## Ca and Sn co-doped wurtzite AlN (16.7% and 16.7% of cation sites, respectively), unstressed, disorder represented by a single Al$_{32}$Ca$_{8}$Sn$_{8}$N$_{48}$ quasirandom cell
r2SCAN+rVV10 results
mean Z*$_{⊥}$(N), perpendicular to c: -2.62 e
mean Z*$_{∥}$(N), parallel to c: -2.72 e

## La-doped wurtzite Al$_{0.83}$Sc$_{0.17}$N with La on 12.5% of cation sites, unstressed, disorder represented by a single Al$_{34}$Sc$_{8}$La$_{6}$N$_{48}$ quasirandom cell
r2SCAN+rVV10 results
mean Z*$_{⊥}$(N), perpendicular to c: -2.86 e
mean Z*$_{∥}$(N), parallel to c: -3.00 e